Computed values

r²SCAN gives HfTa2Mo3 in P4/mmm a shortest Ta–Mo bond length of 2.77 Å and a shortest Hf–Mo bond length of 2.87 Å.

r2SCAN+rVV10 gives Cs2Sr3Br8 in C2/m a mean atomic volume of 44.3 A^3/atom.

r²SCAN predicts that Ag7Au2 in P-62m has a ρλ product along the least favorable axis of 11.5 ×10⁻¹⁶ Ω m².

r²SCAN gives Hf3Zr5N2 in Ibam a calculated band gap Eg of 0.00 eV.